DFT results

Calculations on the (110) surface of FeCo6Al5 (Cmmm) with RPBE yield a surface formation energy of 2.27 J m-2. With r²SCAN, we obtain for Zr₃C₂Sb (#194) a modulus of rigidity (G) of 86 GPa and a Young's modulus of elasticity of 220 GPa. Calculations on Ba₄CaMnSi₈B₄O₂₈ (111) (#42) with r²SCAN yield a surface formation energy of 1.02 J m-2. Calculations on Li₃Zn₂SbO₆ (#12) with r²SCAN yield a formation energy E_f of the most favorable swap defect between two different elements of 0.22 eV. Calculations on a neutral zinc monovacancy in ilmenite-type ZnSnO₃ (#148) (Zn-rich conditions) with r²SCAN yield a defect formation energy of 7.08 eV. Calculations on sulfur-site arsenic in Sb₁₆Se₂₁S₃ (#2) with the study of a defect in HSE06 (with r²SCAN+rVV10's lattice and size correction) yield a donor level below the CBM (HSE06) of 1.00 eV, a HSE06 defect acceptor level above the VBM of 0.59 eV and a HSE06 depth of the defect's deepest level from the nearer band edge of 0.59 eV. Calculations on Ba3Ti3O8 (P-1) with r²SCAN+U yield a largest site-resolved magnetic moment of 0.64 μB, a magnetization of 0.00 T and a FM stabilisation energy against the most favourable competing order of -68 meV per magnetic atom. With a hydrogen-like model (on r²SCAN's band mass), we obtain for ruthenium-site lanthanum in Ru₂SeS₃ (#4) (remark: a hydrogen-like estimate) a donor level below the CBM of 0.01 eV. Calculations on GeSiS₄ (#82) (start: r²SCAN) with G0W0 from r²SCAN yield a lowest direct QP gap from one-shot GW starting from r2SCAN of 4.44 eV and a lowest direct bandgap relative to the fundamental bandgap (one-shot GW from r2SCAN) of 0.18 eV. With HSE06, we obtain for Bi2Sb2S3 (R-3m) (remark: without spin-orbit coupling) a calculated bandgap of 0.00 eV. With HSE06, we obtain for SrZrO₃ (#62) a calculated minimum direct energy gap of 5.37 eV. With r²SCAN, we obtain for AgMg₂AlSe₄ (#121) a mass per unit volume of 4.08 g/cm^3, an energy relative to competing phases of -1 meV atom⁻¹ and a cohesive energy of 3.61 eV per atom. Calculations on Ge₅Te₆ (#166) with HSE06 yield a calculated bandgap of 0.00 eV. With r²SCAN, we obtain for Sc₃Ni₆Ge₂ (#229) a modulus of rigidity (G) of 75 GPa and a Young's modulus of elasticity of 191 GPa. Calculations on BeGeN₂ (310) (#21) with r²SCAN yield a surface formation energy of 2.53 J m-2. With r²SCAN, we obtain for HfSe (#225) (NM calculation) a mass per unit volume of 10.84 g/cm^3, a cohesive energy of 5.24 eV per atom and a N(EF) of 0.662 per eV per atom. With GGA-PBEsol, we obtain for La₄Si₃ (321) (#220) a surface formation energy of 1.07 J m-2. Calculations on Ca₇Ni₁₂MnO₃₂ (#8) with HSE06 (remark: the magnetic order is undecided) yield a net magnetic moment μ of 0.10 μB per atom. Calculations on Mg₂Mn₃O₇ (#2) with r²SCAN yield a net magnetic moment μ of 0.00 μB per atom. Calculations on Ir₃Sn₄ (100) (#62) with r²SCAN yield a workfunction of 4.22 eV. Calculations on post-perovskite CaRhO₃ with r²SCAN yield an O₂ release energy of 2.27 eV per molecule and a weight fraction released as O₂ in the first step of 4.2 %. Calculations on La₂₀Ag₃AuS₃₂ (#82) with r²SCANh yield a calculated bandgap of 2.10 eV. Calculations on the (230) surface of wurtzite-stannite Cu2HgGeS4 (Pmn21) with r²SCAN yield a surface formation energy of 0.35 J m-2. With r²SCAN, we obtain for EuMn2B6 (Immm) a mass per unit volume of 6.44 g/cm^3, an energy relative to competing phases of 3 meV atom⁻¹, a cohesive energy of 5.59 eV per atom and a N(EF) of 0.32 per eV per atom.